formula & space group & case & functional & result \\
\hline
Co2Ni2SiGe3 & Pm & 1 + 1 superlattice & vdW-DF-cx & mean density of states in a window of roughly ±0.4 eV centred on E$_F$ 0.421 states/eV per atom \\
lead dibromide & - & atomically thin sheet, two layers, parallel, Br over Pb & r2SCAN & conduction band minimum below the vacuum level 4.12 eV \\